Sc-substituted polar orthorhombic HfO2 with Sc on 6.25% of cation sites and 1.56% of the O sites vacant to compensate it (polar-phase (111) in-plane lattice, ε∥ = +1%, this phase in its lowest-energy epitaxial orientation, single quasirandom Hf30Sc2O63 supercell) was studied in r2SCAN+rVV10, where its ECN of Sc equals 6.1, its average bond distance of Sc to its bonded neighbors equals 2.140 Å, its ECN of Hf equals 6.7, its average bond distance of Hf to its bonded neighbors equals 2.134 Å, its ECN of O equals 3.4 and its average bond distance of O to its bonded neighbors equals 2.134 Å.
Migration of the I interstitial in Al (Fm-3m, #225) (at the energy minimum I displaces one Al atom and sits on its lattice site) was studied in PBEsol on rescaled r2SCAN geometries (remark: not checked against measurements; the small cell strains the interstitial, raising its energy; the small cell strains the saddle, raising its energy; a lower path may have been missed; reaching this path from the most stable site may cost more), where its activation barrier for 3D migration neglecting zero-point vibrational energy equals 0.89 eV and its energy barrier to diffusion in 3D with zero-point vibrational energy from r2SCAN equals 0.89 eV.
CHC on the (111) surface of iridium precovered with 5.8 nitrogen atoms per nm² (surface cell area 1.03 nm²) was studied in r2SCAN+rVV10//rev-vdW-DF2 (remark: the same calculation in rev-vdW-DF2 missed its lab check on clean surfaces; the layer rearranges into a higher form than its reference, and a lower one may exist), where its formation energy w.r.t. CH4(g) + H2(g) equals 3.71 eV and its E_ads − E_ads(clean surface), positive if weaker equals 1.10 eV.
the conversion of H2O + Ta(O)(OH)2(NHTa(O)(OH)2) to Ta(O)(OH)2(NH2) + Ta(O)(OH)3 in water (undissociated solutes at 1 mol L⁻¹ in pure water, no explicit solvent molecules) was studied in r2SCAN-D4/SMD//B3LYP-D4 (remark: checked against only a few measurements), where its reaction free energy at 25 °C equals -49.1 kJ mol⁻¹.
Within HSE06 on r2SCAN geometries, InAlP2:Be (P-4m2, 12.5% of In sites, [Be] = 1.4×10²¹ cm⁻³) (long-range-ordered alloy, regularly spaced neutral dopants, constrained to the pristine r2SCAN cell, no SO coupling) (remark: this method missed its lab check) is found to have an optical effective mass of holes m*_opt of 0.651 m₀ and a plasma energy Ep without background dielectric screening of 1.70 eV.
An O atom (of a hydroxyl; neighbours In at 2.13 Å (which has 5 O), In at 2.19 Å (6 O); H at 0.987 Å; 0.99 Å from the defect) at interstitial H (charge +1; as a hydroxyl; nearest metals In at 2.6 Å, In at 2.6 Å, In at 2.9 Å, Ga at 3.1 Å and In at 3.1 Å) in amorphous InGaZnO4 with a low mass density of 5.24 g cm⁻³ was studied in r2SCAN with half a core hole (remark: such values missed their lab check; a learned potential made the glass), where its O K-edge absorption onset shift relative to the same atom without the defect equals 1.97 eV and its O K-edge XANES centroid shift (same atom, with defect minus without) equals 1.54 eV.
Within rev-vdW-DF2, the reaction Mo((CH3)3CN)2Cl2* → Mo(CH3C(CH2)(CH3)N)((CH3)3CN)Cl2* + H* on Mo(110) precovered with 3.4 C2H5 per nm² (surface cell area 1.75 nm²) (remark: this method missed its lab check on clean surfaces' barriers; it may split as it lands) is found to have an activation energy (Ea) relative to the adsorbed reactant state of 0.69 eV.
Within r²SCAN, the complex formed by Al incorporated on the B sublattice and C incorporated on the N sublattice in h-BN (experimental lattice constants, q = +1) is found to have a q_Bader(N) averaged over 2 atoms 1.9 Å from the defect center of -2.17 e, a q_Bader(B) averaged over 2 atoms 2.2 Å from the defect center of 2.14 e, a q_Bader(B) averaged over 2 atoms 2.7 Å from the defect center of 2.23 e, a net Bader charge of one nitrogen atom located 2.8 Å from the center of the defect, for the lower-valued of 2 kinds of site there of -2.32 e, a 2-atom average QTAIM charge for the higher-valued of 2 kinds of N site 2.8 Å from the defect centre of -2.21 e and a q_Bader(B) averaged over 2 atoms 3.0 Å from the defect center of 2.21 e.
The complex formed by Mg incorporated on the Ga sublattice and Mn incorporated on the Ga sublattice in wurtzite GaN (charge +1, spin 1, about Cs symmetry, nucleus: N with 1 Mn at 1.76 Å, 2 Ga at 2.02 Å and 1 Mg at 2.14 Å, 1.76 Å from the atom with the most spin) was studied in HSE06, where its ¹⁴N isotropic hyperfine coupling constant equals -3.19 MHz, its axial part b of the ¹⁴N hyperfine interaction (A∥ = a_iso + 2b) equals -2.54 MHz, its atomic spin population (Voronoi partitioning) equals -0.054 electrons, its spin-up minus spin-down s occupation in the atom's PAW sphere equals -0.004 electrons and its atomic p spin population ρp (PAW sphere) equals -0.052 electrons.
Within r2SCAN+rVV10, La-substituted polar orthorhombic HfO2 with La on 6.25% of cation sites and 1.56% of the O sites vacant to compensate it ((001) thin film under +1% biaxial strain, one quasirandom Hf30La2O63 supercell) is found to have an average polar distortion amplitude per anion, measured from the fluorite positions of 0.266 Å.
Within ωB97X-D3(BJ), the first-order saddle point on the gas-phase ligand-exchange pathway from MoO2Cl2 + BBr3 to MoO2BrCl + BBr2Cl (step 1 of 2 on the singlet surface) is found to have a d(Mo–Cl) for the bond broken by the reaction of 2.35 Å, a MBO(Mo–Cl) for the bond broken during the reaction of 0.79, a d(B–Br) for the bond broken by the reaction of 1.98 Å, a MBO(B–Br) for the bond broken during the reaction of 1.03, a Mo–Br distance (bond formed in the reaction) of 2.90 Å and a molybdenum-bromine bond order from Mayer analysis for the bond that the reaction forms of 0.38.
A Ga atom (neighbours O at 1.78, 1.81 and 1.90 Å; H at 1.67 Å; nearest metal Ga at 3.09 Å; 1.67 Å from the defect) at an O vacancy holding one H (charge +1; as H on metal; the missing O was bonded to 2 In and 1 Ga; nearest metals Ga at 1.9 Å, In at 1.9 Å, In at 2.5 Å, Ga at 2.9 Å and Zn at 3.0 Å) in amorphous InGaZnO_x (In/Ga/Zn molar ratio 2/3/1) was studied in r2SCAN ΔSCF (remark: not checked against measurements; a learned potential made the glass; without the cell's charged background, about 0.2 eV higher per unit of positive charge), where its core-electron binding energy shift ΔCEBE of Ga 2p from the Ga mean in the defect-free film equals 0.53 eV.
Within PBEsol, Bi_3 on θ-TaN(0001) terminated by 1 ML NH at the next N sites (most stable structure that is 3D or stands on the surface) (remark: an idealized termination) is found to have a d_min(Bi-Bi) in the cluster of 2.88 Å, a minimum distance to surface H atoms of 2.85 Å, a cluster net charge from Bader analysis of -0.13 e, a Σm_Hirshfeld over the cluster atoms (spin only) of 1.0 μB and an energy to detach the cluster from the support with its shape held frozen (positive if bound) of 0.35 eV.
GB diffusion of Al in fcc Cu, Σ9 (114)[1-10] symmetric tilt boundary was studied in PBEsol (remark: the same calculation in r2SCAN missed its lab check), where its activation energy for diffusion along [1-10] (including any defect formation energy) equals 1.61 eV and its activation energy for diffusion along [22-1] (including any defect formation energy) equals 1.68 eV.
O grain-boundary diffusion in the (20-21)[1-210] symmetric tilt GB of HCP Ru was studied in RPBE (remark: the same calculation in r2SCAN missed its lab check), where its activation energy for diffusion along [1-210] (including any defect formation energy) equals 0.89 eV, its activation energy for diffusion along [10-1-4] (including any defect formation energy) equals 1.94 eV, its activation energy difference relative to bulk diffusion, along the easiest direction equals -0.09 eV and its ΔQ + E_seg for the direction of lowest activation energy, with ΔQ = Qgb − Q_bulk equals -1.15 eV.
A Ga atom (bonded to 5 O; 3.85 Å from the defect) at an O vacancy (charge 0; the missing O was bonded to 3 In and 1 Ga; nearest metals In at 1.7 Å, Ga at 2.1 Å, In at 2.3 Å, In at 2.4 Å and Ga at 3.0 Å) in amorphous InGaO_x (In/Ga = 1/2) was studied in LAK on r2SCAN geometries (remark: such values missed their lab check; a learned potential made the glass), where its ⁷¹Ga quadrupole coupling C_Q (eQV_zz/h) equals 16.8 MHz.